Calculated properties

cubic MgZr3O in Pm-3m, neutral point defect Zr_Mg, 35-atom simulation cell; DFT-r2SCAN; average outward displacement of the defect's nearest neighbors -0.023 Å; maximum host-atom displacement 0.032 Å